Computed values

Co3C (Pnma), dilute In solute by r²SCAN -> heat of solution of In 1.83 eV, heat of solution of In at saturation 1.84 eV, change of volume by one atom of In 11.0 Å³
Ba₂WO₅ (Pnma, orthorhombic) by DD-r2SCANH with spin-orbit coupling -> excess of the least direct gap over the band gap by DD-r2SCANH 0.05 eV
Ag2S (Cmcm) by HSE -> formation energy -0.1 eV per atom; vs expt.: Ag2S (α, orthorhombic, P21/c): formation enthalpy -32.6 kJ/mol (298 K)
Tb₃Cu₄Ge₄ (011) surface (Immm, orthorhombic) by r²SCAN -> work function 3.7 eV
Bi₃InTe₆ (R3m, rhombohedral) by r2SCAN+rVV10 -> density 6.97 g/cm³, energy above competing phases 16 meV/atom, cohesive energy 2.80 eV/atom
perovskite YbCrO₃ by r2SCAN+U -> density 8.47 g/cm³, energy above competing phases -32 meV/atom
Ba₇HgAl₁₆O₃₂ (P1, triclinic) by r²SCAN -> shear modulus 42 GPa, Young's modulus 107 GPa
HgCdSeS (R3m, rhombohedral), F interstitial by the study of a defect (r2SCAN, against HSE06's band edges) -> defect's formation energy in mid-gap, under the growth that favours it 0.92 eV, interstitial's formation energy in mid-gap, from its element -2.01 eV
Ca₇Mg₂₄NiO₃₂ (Fmmm, orthorhombic) by r2SCAN0 (remark: the magnetic order is undecided) -> largest atomic moment 1.75 μB, magnetisation 0.04 T
LaPd₄In₂ (I4/mmm, tetragonal), neutral missing Pd atom, under palladium-rich conditions by r²SCAN -> formation energy 1.1 eV
In₂SeS₂ (I4₁md, tetragonal) by HSE -> formation energy -0.7 eV per atom
Ca₂LaRuO₆ (Pc, monoclinic) by r²SCAN -> magnetic moment 0.0 μB per atom
Zn₇MnHf₈F₄₈ (R3̄, rhombohedral) by PBE0 -> density 4.52 g/cm³, energy above competing phases 1 meV/atom
Sc2PtSn (P21/m) by r2SCAN+rVV10 -> formation energy -1.1 eV per atom
TiTaSe (P4/nmm) by r2SCAN+rVV10 (remark: the magnetic order is undecided) -> largest atomic moment 0.43 μB, magnetisation 0.00 T, size of the spin polarisation at Fermi level 0.00 %, lead of parallel spins over the best other order -1 meV per magnetic atom
Li₂SnSiS₄ (100) surface (I4̄2m, tetragonal) by r2SCAN+rVV10 -> surface energy 0.6 J/m²
Ni₇AsP₂ (Cc, monoclinic) by r²SCAN -> formation energy -0.3 eV per atom
Rb₂CaH₄ (I4/mmm, tetragonal) by an optimally tuned hybrid (PBE-based, with a spin-orbit correction) -> calculated excess of the least direct gap over the band gap, by the optimally tuned hybrid 0.00 eV
Zr₂N (011̄1) surface (P3̄m1, trigonal) by r²SCAN -> work function 3.4 eV
Mg₂Cd₂Te₃Se (C2, monoclinic) by r2SCAN+rVV10 -> volume 32 Å³ per atom
Be2Si2AsP3 (C2) by HSE -> magnetic moment 0.0 μB per atom
Bi₃OsTa₁₂O₃₆ (Cm, monoclinic) by r²SCAN -> formation energy -2.7 eV per atom
Mg₂Al₂S₅ (P3̄m1, trigonal) by r2SCAN+rVV10 -> shear modulus 27 GPa, Young's modulus 67 GPa
Ni3SiH (Pm-3m) by r²SCAN -> magnetic moment 0.0 μB per atom
Ga₁₅RuSi₁₆O₄₈ (Cm, monoclinic) by HSE -> calculated band gap 2.6 eV
CuHf₁₅O₃₂ (P1, triclinic) by PBE0 (remark: the magnetic order is undecided) -> largest atomic moment 1.07 μB, magnetisation 0.07 T
Zr₃ON (C2/m, monoclinic) by r²SCAN -> volume 14 Å³ per atom
Ba7PdAl16O32 (P1) by r2SCAN0 (remark: the magnetic order is undecided) -> magnetic moment 0.0 μB per atom
MgZnSn (331) surface (F4̄3m, cubic) by r²SCAN -> surface energy 0.8 J/m²
InGa₃O₆ (Cm, monoclinic) by r2SCAN, without spin-orbit coupling, over all directions -> electron effective mass 0.26 electron masses
NbTeSe (R3m, rhombohedral) by r2SCAN+rVV10 -> bulk modulus 41 GPa
ZrTe (P4/nmm, tetragonal) by r2SCAN+D4 -> density 7.08 g/cm³, states at Fermi level 0.377 per eV per atom